orthorhombic TbNiC2 (Amm2)
functional: DFT (PBEsol)
atomic volume: 12 Å³ per atom

orthorhombic MgCd3Se3Te (Pmm2), -0.5% (001) biaxial strain
functional: DFT (r2SCAN)
E_strain: 0.568 meV per atom
avg. in-plane stress (+ = tension): -0.599 GPa

rhombohedral MgLa2MoO6 (R-3)
functional: mBEEF
density of states within about 0.2 eV of the Fermi energy: 0.463 states/eV per atom
spin polarisation in the vicinity of the Fermi level: 100 %
largest single-site spin moment (m_max): 1.641 Bohr magnetons

tetragonal SiGe3 (P-4m2)
functional: mBEEF
atomic volume: 22 Å³ per atom

Pt3PdGe4 (Pm), on the lattice of Pt3NiGe4
functional: DFT (r2SCAN)
Debye temperature from elastic constants: 312.2 K

CrCo3 (Pmmn)
functional: DFT (PBEsol)
remark: doubtful
E_f: 0.0 eV atom⁻¹

hexagonal VCu3 (P63/mmc)
functional: DFT (r2SCAN)
remark: not the ground state
density of states within about 0.2 eV of the Fermi energy: 0.873 states/eV per atom
spin polarisation in the vicinity of the Fermi level: 41.58 %
largest single-site spin moment (m_max): 2.039 Bohr magnetons
ΔE relative to P4/mmm: 100.0 meV per atom

hexagonal GdGa2 (P6/mmm), [1-100] axis strained uniaxially by +1%
functional: DFT (r2SCAN)
density of states within about 0.2 eV of the Fermi energy: 0.358 states/eV per atom
Fermi velocity averaged over the Fermi surface: 6.448 10⁵ m/s
spin polarisation in the vicinity of the Fermi level: -7.16 %
largest single-site spin moment (m_max): 6.874 Bohr magnetons
E_strain: 1.072 meV per atom
σ_uniaxial (tensile > 0): 1.721 GPa